two-dimensional GeSe monolayer with the SnS-type lattice, +4% in-plane biaxial strain, no polar off-centering, same unit cell as the polar structure
functional: r²SCAN+rVV10
remark: not checked against measurements
energy relative to the polar form: 742.88 meV per 4-atom cell

an SnS-type monolayer of SnS, at -2% strain along the armchair axis with the other axis held, in a form with no polar shift, on the polar form's lattice
functional: r²SCAN+rVV10
remark: not checked against measurements
energy relative to the polar form: 79.90 meV per 4-atom cell

two-dimensional GeS monolayer with the SnS-type lattice, at -2% strain along the zigzag axis with the other axis held, in a form with the cell's two metals shifted opposite ways, on the polar form's lattice
functional: LDA
remark: not checked against measurements
energy relative to the polar form: 82.98 meV per 4-atom cell

two-dimensional SnSe monolayer with the SnS-type lattice, +1% in-plane biaxial strain, no polar off-centering, same unit cell as the polar structure
functional: HSE06 on r²SCAN+rVV10 geometries
remark: not checked against measurements
energy relative to the polar form: 91.66 meV per 4-atom cell

an SnS-type monolayer of SnTe, at -2% biaxial strain, in a form with no polar shift, on the polar form's lattice
functional: r²SCAN
remark: not checked against measurements
energy relative to the polar form: 10.75 meV per 4-atom cell